With r²SCAN, we obtain for V_Ga at the As core of the Lomer edge dislocation in GaAs (F-43m) (Burgers vector 1/2⟨110⟩, line along ⟨110⟩, glide plane (001), core structure: 5/7 ring, one defect per 16.0 Å of line) (remark: the crystal between the cell's cores is strongly sheared) a lowest-energy site to core center distance (q = -1) of 3.3 Å and an excess Voronoi volume of its most stable site in the clean dislocation core, for charge state -1 of -6.4 %.
With r²SCAN, we obtain for a vacant Se site at the Se-core 30° Shockley partial dislocation in ZnSe (F-43m) (Burgers vector 1/6⟨112⟩, line direction ⟨110⟩, glide plane (111), lowest-energy core found, one defect per 16.0 Å of line) a lowest-energy site to core center distance (q = +2) of 1.9 Å and an excess Voronoi volume of its most stable site in the clean dislocation core, for charge state +2 of -0.4 %.
With r²SCAN, we obtain for interstitial N at the threading mixed (a+c) dislocation in AlN (P63mc) (Burgers vector 1/3⟨11-23⟩, line along [0001], glide plane (1-100), lowest core structure found, one defect per 10.0 Å of line) a lowest-energy site to core center distance (q = -1) of 2.2 Å and an excess Voronoi volume of its most stable site in the clean dislocation core, for charge state -1 of 6.6 %.
Calculations on substitutional Ga on the Ir site at the 1/2⟨110⟩ 60° dislocation in Ir (Fm-3m) (b = 1/2⟨110⟩, line direction ⟨110⟩, slip plane (111), defect spacing of 8.1 Å along the line) with GGA-PBEsol yield a distance of the lowest-energy site from the dislocation core centre of 3.6 Å.